First-principles data

| Compound | Symmetry | Method | Density ρ [g/cm³] | Mean nearest-neighbor separation [Å] | Unit cell dimension a [Å] | Lattice constant b [Å] | c lattice constant [Å] | Mean bond length between the Ir site and its 12 nearest neighbours [Å] |
|---|---|---|---|---|---|---|---|---|
| orthorhombic IrAl₅ | Pmmm, no. 47 | r2SCAN meta-GGA | 6.077 | 2.661 | 2.869 | 3.795 | 8.209 | 2.728 |